Simulation summary

Calculations on Y3Rh3Ga in Cmcm with DFT (r2SCAN) yield a colour CIELAB (L*) of 75, a colour CIELAB (a*) of 4, a colour CIELAB (b*) of 0.00 and a colour CIELAB (C*) of 4.
Calculations on HgCdPo2 in R3m with r2SCAN+rVV10 yield a colour CIELAB (L*) of 67, a colour CIELAB (a*) of 1, a colour CIELAB (b*) of 7 and a colour CIELAB (C*) of 7.